monoclinic SnPb7Pt2 in Cm, (001) in-plane biaxial strain of +1% | GGA-PBEsol | longest distance from Pt to its first shell of neighbours: 2.959 Å | strain normal to the (001) plane: -1.032 %
FePtNi6 in Pmm2, -1.5% biaxial strain in the (001) plane | GGA-PBE | longest distance from Pt to its first shell of neighbours: 2.582 Å | strain normal to the (001) plane: 1.473 %